First-principles data

A neutral vacancy on the molybdenum sublattice in Al8Ir2Mo (Immm) (cell size N_atoms = 44) was studied in DFT (r2SCAN), where its density of states within about 0.4 eV of the Fermi level equals 0.210 states/eV per atom.

The (11-20) surface of GaBP2 (P3m1) (5.2 Å film) was studied in MS0, where its calculated smallest direct gap equals 0.558 eV.